Computed values

At the r2SCAN level, MoTaS₄ (space group No. 187) ((0001)-plane biaxial strain: +2%) shows a density of states within about 0.2 eV of the Fermi energy of 0.398 states/eV per atom.